Hf2Ti4SiGeO16 [I222] by PBE => energy of mixing from HfTi2GeO8 and HfTi2SiO8 in the C222 structure -0.602 meV/atom